Computed values

Calculations on the band of the symmetric N-H stretch of weakly hydrogen-bonded NH2 bonded to Ga (4 modes per cell) at the reacting site before the step N-H* + HfCl4 → N-HfCl3* + HCl on GaN(10-10) passivated with one NH2 group on every outermost Ga and one H atom on every outermost N (A_cell = 1.0 nm²) with rev-vdW-DF2 yield an average bond length for the stretching mode of 1.029 Å.

With r²SCAN+rVV10, we obtain for the reaction O-H* + SiH2Me2 → O-SiHMe2* + H2 (first ligand exchange) on hydroxylated monoclinic HfO2(-111) surface bearing 2.3 terminal OH and 2.3 bridging OH per nm² (lateral cell size 1.31 nm²) (remark: not checked against measurements; other bonds change too) an E_rxn (non-interacting reactants to non-interacting products) of -0.64 eV, a reaction energy from isolated reactants to adsorbed products (before desorption) of -0.80 eV and a desorption energy of the gas-phase product of 0.15 eV.

Calculations on a S interstitial defect in hexagonal vanadium disilicide (VSi2) [#180] (most stable position, S coordination: 4 Si + 4 V, S source: S2(g)) with PBEsol on rescaled r²SCAN geometries (remark: not checked against measurements) yield a solution energy without ZPE correction of 4.26 eV and an energy of solution corrected for zero-point vibrations using r2SCAN frequencies of 4.30 eV.

Calculations on interstitial Cu in NiSi2 [Fm-3m] with r2SCAN (remark: not checked against measurements) yield a Cu defect formation energy (reference: elemental bulk Cu) of 2.44 eV.

Calculations on C_O-H complex near the a-HfO2/a-InGaZnO4 interface (within non-crystalline InGaZnO4, 6.7 Å from interface no. 1) with r2SCAN (remark: one site in one model; a nearby site is lower; a lower state of another sort isn't counted; includes a wider rearrangement of the stack; the passivant doesn't stay bonded at the defect; an unsure charge correction; its depth differs with its charge; not checked against measurements) yield a binding energy E_b referenced to an isolated H atom, positive for a bound state, with the defect charge unchanged at +3 of 4.33 eV.

With PBE0-D3(BJ)/SMD//B3LYP-D4, we obtain for Ta–O bond cleavage in TaO(OH)2-OTaO(OH)2 (a cluster model of Ta2O5) by F⁻ in aqueous solution (with 2 extra explicit water molecules and 1 M etchant, route where the new group first attaches to the metal) (remark: this method missed its lab check; rough, as its top isn't a saddle; the metal has fewer neighbors than in many solids, so may react far more easily than its film; the metal may hold too few waters; ωB97M-V's barriers on metals are below measured ones; forms with a further bridge, which can be much lower, were left out) a largest free energy barrier at 25 °C measured from the reactants or any preceding minimum of 36.3 kJ mol⁻¹ and a log10 of the pseudo-first-order Eyring rate constant per bond in s⁻¹ at 25 °C and 1 mol/L etchant of 6.4.

Calculations on heavily oxygen-doped 3C-SiC (F-43m, doping concentration 1.5×10²¹ cm⁻³, 3.12% Si-site substitution) (periodic dopants (q = 0, site sym. mm2), undoped r2SCAN cell, w/o SOC) with LAK on r²SCAN geometries (remark: not checked against measurements) yield a calculated mean in-gap impurity-band position ⟨E_IB⟩ − E_VBM (minority spin) of 2.02 eV, a calculated bottom of the dopant-induced minority-spin band in the bandgap, referenced to the top of the valence band of 1.76 eV, a calculated E_top − E_VBM of the minority-spin in-gap impurity band of 2.12 eV, a percentage occupancy of the spin-down (minority) impurity band in the gap of 0.0 %, a degree of localisation on O of the minority-spin impurity band in the gap of 9 % and a total projected weight on O's neighbors of the in-gap impurity states in the minority spin channel of 45 %.

Calculations on an O atom (bonded to 1 In and 4 Zn; 3.72 Å from the defect) at an O vacancy (charge +2; the missing O was bonded to 2 In and 2 Zn; nearest metals Zn at 1.8 Å, In at 2.6 Å, Zn at 2.6 Å, In at 2.7 Å and In at 3.4 Å) in amorphous In-Ga-Zn-O (In:Ga:Zn = 2:1:3) with LAK on r²SCAN geometries (remark: such values missed their lab check; a learned potential made the glass; includes a lasting rearrangement of the glass) yield a ¹⁷O NMR quadrupolar coupling parameter C_Q of 0.55 MHz.

With DD-r²SCAN, we obtain for the Nb-C pair (Nb_{Zr}–C_{O}) in monoclinic zirconium dioxide [#14] (ground-state structure at each charge state q) (remark: not checked against measurements) a (-1/-2) charge transition level above the VBM of 5.23 eV, a pressure coefficient of the energy separation from the VBM up to the (-1/-2) level of 29 meV/GPa and a pressure dependence of the (-1/-2) level depth below E_C, d(E_C − E_T)/dP of -27 meV/GPa.

With RPBE//r²SCAN+rVV10, we obtain for the reaction Sb (adatom) + Si (top layer) → Sb (top layer) + Si (adatom) (an adatom's exchange into the top layer) on clean Si(001)-2×1 with +1.5% in-plane biaxial strain (lateral cell area of 2.44 nm²) (remark: not checked against measurements; a bare dimer is flat rather than buckled in some state; on this stretched face a flat dimer may be lower) an E_rxn of 0.28 eV.

Calculations on Nb_6 on ML 1T-HfS2 (best structure from the search, no reaction with the substrate) with PBEsol (remark: the same calculation in r2SCAN+rVV10 missed its lab check; rests on an intact structure that is metastable against reacting with the surface) yield an average adatom–adatom binding energy per atom of the cluster, isolated-adatom reference (positive = attractive) of 0.32 eV, a ΔE for detaching one adatom to infinite separation on the surface of 0.62 eV, an E/atom above the bulk metal of 1.60 eV and a dissociation energy into adsorbed 4-atom and 2-atom clusters of 1.24 eV.

Calculations on [Rh(C2H3N3)(OH)(H2O)4]²⁺ in aqueous solution (octahedral, singlet, ligand bound by 1 ring N, protonated at ring N; ligand, in any protonation state: 1,2,4-triazole) with ωB97M-V/SMD//B3LYP-D4 with no outer waters yield a highest occupied MO energy of -10.106 eV, a LUMO level (possibly a diffuse orbital) of 0.057 eV, a solvation energy from a continuum solvent model of -871.3 kJ mol⁻¹ and an electric dipole moment with respect to the center of mass of 7.43 D.

With PW6B95-D3(BJ)//ωB97X-D3(BJ), we obtain for the protolytic ligand substitution of ReCl5(g) with HN(CH3)2(g) that produces Re(N(CH3)2)Cl4(g) and releases HCl(g) (remark: the same calculation in ωB97M-V missed its lab check on transition metals' reaction enthalpies; strong spin-orbit coupling is left out) an enthalpy of reaction at 298 K of -56.6 kJ mol⁻¹.

Calculations on the band of the rock of CH3 bonded to C (mixed with the twist of CH2 bonded to C and Zn; the higher in wavenumber of 2 such; one mode per cell) at the reacting site after the step O-H* + ZnEt2 → O-ZnEt* + C2H6 on amorphous InGaZnO4 surface with 6.9 OH groups per nm² (A_cell = 1.2 nm²) with PBEsol (remark: such values missed their lab check in r2SCAN+rVV10; one small patch, and a learned potential made the glass; the product may have lower forms) yield a harmonic normal-mode frequency of 1201 cm⁻¹.

With r2SCAN, we obtain for Hf at the Σ7 (21-30)[0001] symmetric tilt grain boundary in hcp Ru (one solute atom per 0.61 nm²) (remark: this method missed its lab check) a solute binding energy at the most stable site relative to a substitutional site in bulk Ru, negative if bound of -1.93 eV.

With r²SCAN-D4//ωB97X-D3(BJ), we obtain for the gas-phase reaction of the rhodium amidinate complex Rh(Me-amd)(CO)2 with atomic fluorine to form Rh(CH3NC(CH3)NCH2)(CO)2 and HF (Me-amd: N,N'-dimethylacetamidinate) (remark: the same calculation in ωB97M-V missed its lab check on activation energies; a lower saddle may exist) an activation enthalpy at 298 K relative to the separated reactants on the doublet surface of -168.0 kJ mol⁻¹.

With HSE06+D3(BJ)//r²SCAN+rVV10, we obtain for a 4-atom W cluster on α-cristobalite SiO2(101) with 2.4 OSiMe3 and 2.4 OH per nm² (unreacted with the surface) (remark: the same calculation in r2SCAN+rVV10 missed its lab check; may include a change of the surface itself; an atom lies within the surface; rests on an intact structure that is metastable against reacting with the surface; the flat form isn't level) an E_upright/heaped − E_flat of -0.74 eV.

With r²SCAN-D4//ωB97X-D3(BJ), we obtain for the gas-phase ligand-exchange reaction GaH2(C2H5) + AlH3 → GaH3 + AlH2(C2H5) (remark: not checked against measurements) an enthalpy of reaction at 298 K of -8.9 kJ mol⁻¹.

With DD-RSH-CAM, we obtain for Au on the Si site in hafnon (hafnium silicate) a zero-phonon line (ZPL) for hole capture at q = -2 of 4.46 eV, a Franck–Condon relaxation energy on hole trapping by the -2 charge state of 1.17 eV, a ⟨ħω⟩ (h⁺ capture, initial q = -2) of 68 meV, a classical hole capture barrier from the configuration coordinate diagram (initial charge -2) of 2.32 eV, a luminescence peak if a centre of charge -2 captures a hole radiatively of 3.29 eV and a PL band width W(300 K) for hole capture by the -2 state of 0.71 eV.

Calculations on Ga on the Si site in 3C-silicon carbide [#216] (N↑ − N↓ equivalent to 1 μB at q = 0 and 0 μB at q = -1) with HISS (remark: such values missed their lab check) yield a vertical emission energy for radiative electron capture at charge state 0 of 1.72 eV and a vertical photoionisation energy for hole release from charge state 0 of 1.03 eV.

Calculations on the reaction CH2C(C)CH* → CH2CC* + CH* on Al/Ru-terminated RuAl(110) with r²SCAN+rVV10//rev-vdW-DF2 (remark: the same calculation in rev-vdW-DF2 missed its lab check; the slab's lower magnetic state isn't used) yield a reaction barrier measured from the adsorbed reactant of 0.44 eV.

With r²SCAN ΔSCF on r²SCAN+rVV10 geometries, we obtain for a C atom (bonded to 3 H and C; one of 4 alike) of intact adsorbed Hf(NEtMe)4 on bare C54-TiSi2(001) (coverage 0.64 per nm²) (remark: not checked against measurements; the thin slab distorts; the surface is metastable, as it has a lower form; the hole is probably overscreened in this small cell) a core-level C 1s binding-energy shift (relative to C bonded to 3 H and C in gaseous Hf(NEtMe)4, after adding the adsorbate-free surface's work function) of -0.79 eV and a final-state (screening) part of the C 1s shift (relative to C bonded to 3 H and C in gaseous Hf(NEtMe)4, after adding the adsorbate-free surface's work function) of -1.61 eV.

With PBEsol, we obtain for a single Si adatom on monolayer 1T-PtSe2 (remark: the same calculation in r2SCAN+rVV10 missed its lab check on barriers; the adatom is metastable, as it's lower once it enters or rearranges the surface; it may sink or react before it hops) a hopping diffusion barrier E_hop along the lowest-barrier direction of 1.100 eV.

With r²SCAN+rVV10, we obtain for a surface Ta atom (bonded to 3 N, and to F of the adsorbate; 0.1 Å above the adsorbate-free surface's top heavy atom; one of 5 alike) beside reacted MoF6 (split into F4Mo (on Ta) and 2 × F (on Ta)) on bare θ-TaN(0001), ending in Ta (at a coverage of 1.12/nm²) (remark: the surface is metastable, as it has a lower form; other products may be lower) a shortest Ta–N bond length of 2.27 Å, a longest Ta-N bond distance of 2.30 Å and a surface–adsorbate Ta–F bond length of 2.05 Å.

Calculations on N on Se's site in MgZn3Se4 [P-43m] (an ordered alloy) with r²SCAN with HSE06 band edges + a polaron self-interaction correction (remark: this method missed its lab check on levels) yield a zero-phonon transition energy for electron capture by the q = 0 defect of 2.38 eV, a Franck–Condon relaxation energy on electron trapping by the 0 charge state of 0.76 eV, an average phonon energy for electron capture in charge state 0 of 16 meV, a S (Huang–Rhys, lower bound) for e⁻ capture at q = 0 of 47.0, a classical ΔE_b for nonradiative electron capture at charge 0 of 0.85 eV and a free-to-bound emission linewidth at 300 K (electron capture in charge state 0) of 0.48 eV.

Calculations on one H atom on a free-standing h-BN sheet, one layer thick, with a 21.8° tilt boundary of pentagonal and heptagonal rings containing B–B bonds (inequivalent top and bottom sides of the relaxed defect, top assigned to one of them by convention) with r²SCAN+rVV10 (remark: r2SCAN+rVV10 missed the one such barrier measured; the atom probably desorbs more easily than it passes) yield an above-to-below crossing barrier from the landing site of 1.66 eV and a ΔE‡ for passage from below, landing-site reference of 1.27 eV.

With DD-PBE0 on HSE06 geometries, we obtain for Ru on the Sn site in rutile tin dioxide (charge state 0, spin S = 1, roughly D2h local symmetry) a total spin-up minus spin-down population of the O atoms of 0.43 electrons, a total spin-up minus spin-down population of the Ru atoms of 1.56 electrons and a total spin-up minus spin-down population of the Sn atoms of 0.00 electrons.

Calculations on an O atom (bonded to 1 In, 1 Ga and 1 Zn at 1.86 to 2.04 Å) in amorphous In-Ga-Zn-O (In:Ga:Zn = 3:2:1) (non-defective cell, melt-quench realization 5) with LAK on r²SCAN geometries (remark: such values missed their lab check; a learned potential made the glass) yield a ¹⁷O NMR quadrupolar coupling parameter C_Q of 3.61 MHz.

Calculations on the decomposition of adsorbed SiH3N(CH3)2 to adsorbed SiH2N(CH3)2 and adsorbed H on silicon-terminated TaSi2(10-12) with 11.8 preadsorbed silicon atoms per square nanometer (lateral cell area: 1.53 nm²) with r²SCAN+rVV10//rev-vdW-DF2 (remark: the same calculation in rev-vdW-DF2 missed its lab check on clean surfaces' barriers; the saddle has no imaginary mode on a rigid slab) yield a reaction barrier measured from the adsorbed reactant of 0.58 eV and an apparent activation barrier, referenced to the gas-phase reactant of -0.63 eV.

Calculations on Mg at the Σ7 (321)[-111] symmetric tilt grain boundary in fcc Cu (substituting for Cu, 4.18 solute atoms per nm²) with r2SCAN (remark: the solute changed the boundary's structure) yield a closest Mg-Cu approach of 2.62 Å, a Bader charge of the Mg solute of 1.60 e and an expansion normal to the boundary relative to the clean boundary of 0.17 Å.

Calculations on interstitial Pd in GaAlSb2 [P-4m2] (an ordered alloy) with r²SCAN+rVV10 yield a Q_Bader(Pd), q = 0 of -0.71 e.

Calculations on H_i defect in amorphous In-Sn-Zn oxide, cation ratio In:Sn:Zn = 1:1:1 (independent structural model 3 with 150 atoms) with DD-PBE0 + transition-state theory with r²SCAN prefactors (remark: a learned potential made the glass; the activation energy is too high, to judge by measurements on In-Ga-Zn oxides) yield a log₁₀(D / cm² s⁻¹) at 300 °C for E_F = E_CBM, including trapping at q = -1 of -11.9.